At the r²SCAN level, an O atom (bonded to 3 In and 1 Zn at 1.89 to 2.23 Å) in amorphous In-Zn oxide (In:Zn = 5:1) (defect-free, quenched sample 5) (remark: such values missed their lab check; a learned potential made the glass) shows a ¹⁷O quadrupolar coupling constant C_Q of -1.88 MHz and an electric field gradient asymmetry parameter of 0.68. At the r²SCAN level, an O atom (bonded to 1 In and 2 Ga; 2.49 Å from the defect) at interstitial H (charge -1; as H on metal; nearest metals In at 1.8 Å, Ga at 1.9 Å, Ga at 2.6 Å, In at 2.7 Å and Ga at 3.2 Å) in In-Ga-O in the amorphous phase (In:Ga at. ratio 1:2) (remark: such values missed their lab check; a learned potential made the glass; usually not the lowest form at this charge) shows a ¹⁷O quadrupolar coupling constant C_Q of 4.23 MHz and an electric field gradient asymmetry parameter of 0.53. At the HSE06 on r2SCAN geometries level, an O atom (bonded to 2 Ga and 2 Zn; 3.87 Å from the defect) at interstitial H (charge +1; as a hydroxyl; nearest metals Zn at 2.4 Å, Ga at 2.4 Å, Zn at 2.4 Å, Ga at 2.6 Å and Zn at 3.0 Å) in Ga-Zn-O in the amorphous phase (Ga:Zn at. ratio 1:1) (remark: such values missed their lab check; a learned potential made the glass) shows a ¹⁷O quadrupolar coupling constant C_Q of -2.48 MHz. According to HSE06 on r2SCAN geometries, an O atom (bonded to 1 Ga and 3 Zn; 3.44 Å from the defect) at interstitial H (charge -1; as a hydroxyl; nearest metals Ga at 2.4 Å, Zn at 2.5 Å, Zn at 3.1 Å, Ga at 3.1 Å and Zn at 3.2 Å) in Ga-Zn-O in the amorphous phase (Ga:Zn at. ratio 2:1) (remark: such values missed their lab check; a learned potential made the glass; it may ionize in a larger cell; metals trap two of the electrons) has a ¹⁷O quadrupolar coupling constant C_Q of -2.52 MHz. At the HSE06 on r2SCAN geometries level, an O atom (bonded to 3 Ga at 1.87 to 1.92 Å) (the lower in coupling of 2 such) in amorphous Ga2O3 (defect-free, quenched sample 8) (remark: such values missed their lab check; a learned potential made the glass) shows a ¹⁷O quadrupolar coupling constant C_Q of 4.14 MHz. According to r²SCAN, an O atom (bonded to 1 In and 2 Ga at 1.84 to 2.08 Å) in amorphous In-Ga-Zn oxide (In:Ga:Zn = 2:3:1) (defect-free, quenched sample 7) (remark: such values missed their lab check; a learned potential made the glass) has a ¹⁷O quadrupolar coupling constant C_Q of 5.23 MHz and an electric field gradient asymmetry parameter of 0.42. According to HSE06 on r2SCAN geometries, an O atom (bonded to 3 Ga; 3.06 Å from the defect) (the lower in coupling of 2 such) at an O vacancy (charge 0; the missing O was bonded to 1 In and 2 Ga; nearest metals In at 1.8 Å, Ga at 1.8 Å, Ga at 3.0 Å, Ga at 3.1 Å and Ga at 3.5 Å) in amorphous In-Ga oxide (In:Ga = 1:5) (remark: such values missed their lab check; a learned potential made the glass) has a ¹⁷O quadrupolar coupling constant C_Q of 4.81 MHz. At the r²SCAN level, an O atom (bonded to 1 In and 2 Zn; 2.08 Å from the defect) at an O vacancy (charge 0; the missing O was bonded to 2 In and 1 Zn; nearest metals In at 1.5 Å, In at 1.9 Å, Zn at 2.1 Å, Zn at 3.6 Å and In at 3.6 Å) in amorphous In-Zn oxide (In:Zn = 2:1) (remark: such values missed their lab check; a learned potential made the glass; includes a lasting rearrangement of the glass) shows a ¹⁷O quadrupolar coupling constant C_Q of 4.65 MHz and an electric field gradient asymmetry parameter of 0.49. At the HSE06 on r2SCAN geometries level, an O atom (bonded to 1 In and 2 Ga at 1.86 to 2.19 Å) in amorphous mixed oxide of indium, gallium and zinc in the atomic proportions 1:4:1 (defect-free quenched configuration #3) (remark: such values missed their lab check; a learned potential made the glass) shows a ¹⁷O quadrupolar coupling constant C_Q of 3.97 MHz. According to LAK on r2SCAN geometries, an O atom (bonded to 3 In and 1 Ga; 3.24 Å from the defect) at an O vacancy (charge +2; the missing O was bonded to 2 In and 2 Ga; nearest metals In at 2.1 Å, Ga at 2.2 Å, In at 2.2 Å, Ga at 2.5 Å and Ga at 3.7 Å) in In-Ga-O in the amorphous phase (In:Ga at. ratio 2:1) (remark: such values missed their lab check; a learned potential made the glass) has a ¹⁷O quadrupolar coupling constant C_Q of 1.90 MHz. At the r²SCAN level, an O atom (bonded to 3 In; 2.80 Å from the defect) at an O vacancy (charge +2; the missing O was bonded to 3 In and 1 Ga; nearest metals Ga at 2.2 Å, In at 2.3 Å, In at 2.8 Å and Ga at 3.9 Å) in amorphous mixed oxide of indium, gallium and zinc in the atomic proportions 10:1:1 (remark: such values missed their lab check; a learned potential made the glass; includes a lasting rearrangement of the glass; the sign means little, as η is near 1) shows a ¹⁷O quadrupolar coupling constant C_Q of 2.42 MHz and an electric field gradient asymmetry parameter of 0.91. At the HSE06 on r2SCAN geometries level, an O atom (neighbours Zn at 2.02 Å (which has 3 O), Zn at 2.04 Å (4 O), In at 2.12 Å (5 O), In at 2.18 Å (5 O); 2.82 Å from the defect) at an O vacancy holding one H (charge +1; as H on metal; the missing O was bonded to 2 In and 2 Zn; nearest metals In at 1.9 Å, Zn at 2.0 Å, Zn at 2.4 Å, In at 2.6 Å and Ga at 3.5 Å) in amorphous In-Ga-Zn oxide (In:Ga:Zn = 5:1:3) (remark: such values missed their lab check; a learned potential made the glass) shows a ¹⁷O quadrupolar coupling constant C_Q of 3.96 MHz and an electric field gradient asymmetry parameter of 0.36. At the r²SCAN level, an O atom (bonded to 4 Zn; 2.99 Å from the defect) at an O vacancy holding one H (charge -1; as H on metal; the missing O was bonded to 1 In and 2 Zn; nearest metals Zn at 1.9 Å, Zn at 2.0 Å, In at 2.4 Å, In at 2.7 Å and Zn at 2.8 Å) in amorphous mixed oxide of indium, gallium and zinc in the atomic proportions 5:1:6 (remark: such values missed their lab check; a learned potential made the glass; metals trap two of the electrons, and in HSE06 such forms are almost never as stable as charge +1) shows a ¹⁷O quadrupolar coupling constant C_Q of -1.53 MHz and an electric field gradient asymmetry parameter of 0.54. At the HSE06 on r2SCAN geometries level, an O atom (bonded to 1 In, 1 Ga and 2 Zn; 3.24 Å from the defect) at an O vacancy (charge 0; the missing O was bonded to 2 In and 1 Zn; nearest metals In at 1.7 Å, In at 2.2 Å, Zn at 2.4 Å, In at 3.0 Å and In at 3.1 Å) in amorphous mixed oxide of indium, gallium and zinc in the atomic proportions 2:1:3 (remark: such values missed their lab check; a learned potential made the glass; the sign means little, as η is near 1) shows a ¹⁷O quadrupolar coupling constant C_Q of -2.14 MHz. According to HSE06 on r2SCAN geometries, an O atom (bonded to 2 In and 1 Ga; 3.34 Å from the defect) at interstitial H (charge +1; as a hydroxyl; nearest metals In at 2.7 Å, In at 2.7 Å, In at 2.8 Å, Ga at 3.0 Å and Ga at 3.4 Å) in In-Ga-O in the amorphous phase (In:Ga at. ratio 1:1) (remark: such values missed their lab check; a learned potential made the glass; the sign means little, as η is near 1) has a ¹⁷O quadrupolar coupling constant C_Q of 4.83 MHz. According to LAK on r2SCAN geometries, an O atom (bonded to 2 In and 1 Ga; to 3 In and 1 Ga without the defect; 3.04 Å from the defect) at an O vacancy holding one H (charge -1; as H on metal; the missing O was bonded to 2 In and 1 Ga; nearest metals Ga at 1.7 Å, In at 1.8 Å, In at 2.2 Å, Ga at 3.1 Å and Ga at 3.4 Å) in amorphous mixed oxide of indium, gallium and zinc in the atomic proportions 3:2:1 (remark: such values missed their lab check; a learned potential made the glass; it may ionize in a larger cell; metals trap two of the electrons, and in HSE06 such forms are almost never as stable as charge +1) has a ¹⁷O quadrupolar coupling constant C_Q of 3.99 MHz. At the HSE06 on r2SCAN geometries level, an O atom (bonded to 2 In and 2 Zn; 2.79 Å from the defect) at an O vacancy holding two H (charge +2; as one H on metal and a hydroxyl; the missing O was bonded to 2 In and 2 Zn; nearest metals Zn at 1.8 Å, In at 2.4 Å, In at 2.4 Å, Zn at 2.8 Å and Zn at 3.6 Å) in amorphous In-Zn oxide (In:Zn = 1:5) (remark: such values missed their lab check; a learned potential made the glass) shows a ¹⁷O quadrupolar coupling constant C_Q of -3.45 MHz. According to r²SCAN, an O atom (bonded to 1 Ga and 3 Zn; 2.93 Å from the defect) at an O vacancy holding one H (charge -1; as H on metal; the missing O was bonded to 1 Ga and 2 Zn; nearest metals Zn at 1.4 Å, Ga at 1.6 Å, Zn at 2.3 Å, Zn at 3.2 Å and Zn at 3.3 Å) in Ga-Zn-O in the amorphous phase (Ga:Zn at. ratio 1:2) (remark: such values missed their lab check; a learned potential made the glass; metals trap two of the electrons, and in HSE06 such forms are almost never as stable as charge +1) has a ¹⁷O quadrupolar coupling constant C_Q of -2.58 MHz and an electric field gradient asymmetry parameter of 0.73. At the LAK on r2SCAN geometries level, an O atom (bonded to 2 In and 1 Ga; 3.52 Å from the defect) at an O vacancy holding two H (charge 0; as two H on metals; the missing O was bonded to 3 In; nearest metals In at 2.1 Å, In at 2.2 Å, In at 2.2 Å, In at 3.0 Å and In at 3.4 Å) in amorphous mixed oxide of indium, gallium and zinc in the atomic proportions 4:1:1 (remark: such values missed their lab check; a learned potential made the glass) shows a ¹⁷O quadrupolar coupling constant C_Q of 3.70 MHz. At the LAK on r2SCAN geometries level, an O atom (bonded to 2 Ga and 1 Zn; 3.18 Å from the defect) at an O vacancy (charge 0; the missing O was bonded to 1 Ga and 2 Zn; nearest metals Ga at 1.5 Å, Zn at 1.7 Å, Zn at 2.2 Å, Zn at 3.1 Å and Zn at 3.2 Å) in amorphous mixed oxide of indium, gallium and zinc in the atomic proportions 1:1:4 (remark: such values missed their lab check; a learned potential made the glass) shows a ¹⁷O quadrupolar coupling constant C_Q of 3.01 MHz. According to r²SCAN, an O atom (bonded to 3 Ga and 1 Zn at 1.90 to 2.29 Å) in Ga-Zn-O in the amorphous phase (Ga:Zn at. ratio 5:1) (defect-free quenched configuration #7) (remark: such values missed their lab check; a learned potential made the glass) has a ¹⁷O quadrupolar coupling constant C_Q of -3.63 MHz and an electric field gradient asymmetry parameter of 0.82. According to HSE06 on r2SCAN geometries, an O atom (bonded to 1 Ga and 2 Zn; 2.88 Å from the defect) at an O vacancy holding two H (charge +2; as one H on metal and a hydroxyl; the missing O was bonded to 1 Ga and 3 Zn; nearest metals Ga at 1.7 Å, Zn at 2.1 Å, Zn at 2.1 Å, Zn at 2.3 Å and Zn at 3.4 Å) in Ga-Zn-O in the amorphous phase (Ga:Zn at. ratio 1:5) (remark: such values missed their lab check; a learned potential made the glass) has a ¹⁷O quadrupolar coupling constant C_Q of 3.89 MHz. According to HSE06 on r2SCAN geometries, an O atom (bonded to 3 In at 1.99 to 2.13 Å) in amorphous In$_{2}$O$_{3}$ (defect-free quenched configuration #5) (remark: such values missed their lab check; a learned potential made the glass) has a ¹⁷O quadrupolar coupling constant C_Q of 3.90 MHz. According to LAK on r2SCAN geometries, an O atom (bonded to 3 In; 2.84 Å from the defect) at an O vacancy holding two H (charge 0; as two H on metals; the missing O was bonded to 3 In and 1 Zn; nearest metals Zn at 1.9 Å, In at 2.1 Å, In at 2.2 Å, In at 2.8 Å and In at 3.0 Å) in In-Zn-O in the amorphous phase (In:Zn at. ratio 1:1) (remark: such values missed their lab check; a learned potential made the glass) has a ¹⁷O quadrupolar coupling constant C_Q of 3.34 MHz.